Calculations on Tl$_{2}$HgNpBr$_{6}$ [R3, rhombohedral] with r²SCAN+U yield an energy above hull of 125 meV/atom and a density of 5.16 g/cm³.